WC gives InS (space group P6<sub>3</sub>mc) (remark: doubtful: it includes the strain energy of another functional's geometry) an energy relative to the Pnnm structure of 247.6 meV/atom.